Simulation summary

non-crystalline GeSe$_{2}$, one NH3 molecule / transition-state theory on PBE0-D3(BJ) on r2SCAN+rVV10 geometries (remark: not checked against measurements; a learned potential made the glass; uncertain by an order of magnitude or more; a real film may be far more permeable; in some cells a lower path may be missing, or the top is approximate, as no saddle converged, or one of the path's saddles is unconfirmed, so the barrier may be too low) / log10 P (P in mol m⁻¹ s⁻¹ Pa⁻¹, dilute gas, 200 °C, median of 5 cells) -18.0 / log10 P (P in mol m⁻¹ s⁻¹ Pa⁻¹, dilute gas, 400 °C, median of 5 cells) -17.2
4H-silicon carbide, $\mathrm{Mo_{i}}$, 4H polytype, charge +3, spin 3/2, about C3v symmetry, nucleus: C with 4 Si at 1.84 to 1.90 Å, 3.97 Å from the atom with the most spin, mean of 3 alike / r2SCAN on HSE06 geometries (remark: the ground state is unsure; in a test radical the isotropic part was over 25% off the all-electron value) / isotropic HFCC for ¹³C 5.13 MHz / axial component b of the carbon-13 hyperfine tensor (A∥ = a + 2b) 0.94 MHz